[DFT-HSE06] wurtzite GaN (P63mc), Fe on Ga's site next to Zn on Ga's site, charge 0, spin 2, about C1 symmetry, nucleus: Ga with 4 N at 1.94 to 1.99 Å, 3.19 Å from the atom with the most spin (remark: the isotropic part lacks core polarization): ⁶⁹Ga isotropic hyperfine coupling = 13.1 MHz, Ga-69 dipolar hyperfine constant A_dip (A∥ = A_iso + 2A_dip) = 0.43 MHz